Simulation summary

Within r2SCAN, FePd5Cu2 (Fmm2) is found to have a plasma frequency of 4.41 eV, a rms Fermi velocity of 4.39 ×10⁵ m/s, a resistivity times mean free path of 13.7 ×10⁻¹⁶ Ω m², a lowest plasma frequency of 3.94 eV, a highest plasma frequency of 4.80 eV and a resistivity times mean free path along best axis of 11.6 ×10⁻¹⁶ Ω m². Within r2SCAN, FeNi₄Pt intermetallic (Cmmm, #65) is found to have a resistivity times mean free path along worst axis of 9.74 ×10⁻¹⁶ Ω m² and a spin polarisation of current of 60 %. Rb₃Ce₂AcSe₆ (rubidium cerium actinium selenide) (C2/m, #12) was studied in r2SCAN+rVV10, where its electron density of states mass equals 24 m_e, its effective density of conduction states at 300 K equals 2.9e+21 per cm³, its distance to the next conduction band of its spin equals 0.00 eV, its hole density of states mass equals 30 m_e, its effective density of valence states at 300 K equals 4.2e+21 per cm³ and its distance to the next valence band of its spin equals 1.54 eV. K₂RaSnPo₄ (I-42m, #121) was studied in r2SCAN+rVV10, where its hole mass (in the ab plane) equals 0.56 m_e and its hole mass (along c) equals 4.2 m_e. CrVO₂Br₂ (Pmm2, #25) was studied in r2SCAN+U+rVV10, where its net magnetic moment equals 0.83 μB per atom. C₄H₁₂Cl₃CuN₂ (C2/c, #15) was studied in r2SCAN+rVV10, where its mean electron effective mass equals 0.87 electron masses. Within r2SCAN, Sr₂MgAu₄Zn₃ intermetallic (P-4m2, #115) is found to have a states at Fermi level with spin-orbit coupling of 0.40 per eV per atom. Within r2SCAN, LaY₂InC (lanthanum yttrium indium carbide) (P4/mmm, #123) is found to have a reflectance (450 nm) of 52 %, a reflectance (550 nm) of 47 %, a reflectance (633 nm) of 48 % and a reflectance (650 nm) of 49 %. Ca₂Ag₃Al₄Sn intermetallic (P-4m2, #115) was studied in r2SCAN, where its elastic constant (C11) equals 103 GPa, its elastic constant (C12) equals 37.1 GPa, its elastic constant (C13) equals 55.9 GPa, its elastic constant (C33) equals 99.2 GPa, its elastic constant (C44) equals 28.1 GPa and its elastic constant (C66) equals 30.2 GPa. Within r2SCAN, NaIrF₅ (sodium iridium fluoride) (C2/c, #15) is found to have a distance to the next valence band of its spin of 0.42 eV. Within r2SCAN+U shifted to the HSE06 gap, Rb₃V₃O₈ (rubidium vanadium oxide) (P-3m1, #164) is found to have an onset of direct absorption at 1 per μm of 2.97 eV, a computed onset above band gap of 0.13 eV, an onset of direct absorption at 10 per μm of 3.74 eV, a direct absorption at 589 nm of 0.00 per μm and an efficiency of an ideal solar cell 0.5 μm thick by direct absorption of 3.0 %. U₂Co₂Sn intermetallic (P4/mbm, #127) was studied in r2SCAN, where its mean Bader basin volume (U) equals 20.4 Å³, its mean Bader basin volume (Co) equals 15.1 Å³ and its mean Bader basin volume (Sn) equals 22.5 Å³.